Simulation summary

According to DFT-r2SCAN, AuAg₃In (R3m, no. 160) (-0.75% (0001) biaxial strain) has a strain normal to the (0001) plane of 0.891 %. At the DFT-r2SCAN level, K3NaCr2O8 (P-3m1) (remark: doubtful) shows a hole mass (harmonic mean over directions) of 3.293 m_e. At the DFT-PBE level, Mn6Pt5Cu (Pmmm) (-2.4% biaxial strain in the (010) plane) shows a lattice constant a of 2.843 Å, a lattice constant b of 7.197 Å, a lattice constant c of 8.555 Å, a density of 12.98 g/cm³, a mean distance to the nearest neighbour of 2.688 Å and a shortest distance from Pt to its first shell of neighbours of 2.675 Å. According to MACE-MPA-0 (machine-learned potential), MgSn₃S₄ (R-3m, no. 166) has a volume of 23.4 Å³ per atom. According to DFT-PBE, GeSiCSn (P3m1) (-0.8% uniaxial strain along [11-20]) has a density of states within about 0.2 eV of the Fermi level of 0.070 states/eV per atom, an energy relative to the unstrained cell of 0.664 meV/atom and a uniaxial stress, positive in tension of -1.282 GPa. At the DFT-PBEsol level, BaSnP₂O₈ (C2/m, no. 12) (under uniaxial strain of +1.6% in the [001] direction) (remark: doubtful) shows a hole mass (harmonic mean over directions) of 2.246 m_e. At the DFT-r2SCAN level, ordered Ta₃Ge₀.₅Si₀.₅ (Pm-3, no. 200) (+1% (001) biaxial strain) shows a theoretical band gap of 0.00 eV. At the DFT (LDA) level, Pb₃HfTi₂O₉ (Cmmm, no. 65) shows a volume of 12.4 Å³ per atom. According to PBE+D3, AuSbSSe (R3m, no. 160) has a hole mass (harmonic mean over directions) of 0.527 m_e, a shear modulus (Hill average) of 5.68 GPa, a Young's modulus (Hill average) of 16.37 GPa, an elastic constant C11 of 46.73 GPa and an elastic constant C12 of 26.41 GPa. At the DFT-HSE06 level, 3C-SiC (F-43m, no. 216) shows a theoretical smallest direct gap of 6.011 eV. In experiments on it, the smallest direct gap is 6.0 eV (cubic, 300 K). According to DFT (LDA), TiRu₃O₈ (C2/m, no. 12) has a formation energy of -1.86 eV per atom. According to DFT-PBE, RuCoPtSi₆ (Imm2, no. 44) has a density of states within about 0.2 eV of the Fermi level of 0.371 states/eV per atom.